Calculated properties

Mn2TlF6 in Fm-3m, #225 was studied in DFT (r2SCAN), where its calculated Eg equals 0.00 eV. Within DFT (r2SCAN), Pt4Fe5Zr in P4/m, #83 is found to have a theoretical density of 13.23 g/cc, an energy above the convex hull of competing phases of 119 meV per atom, a cohesion energy of 5.60 eV per atom and a D(EF) of 0.79 per eV per atom.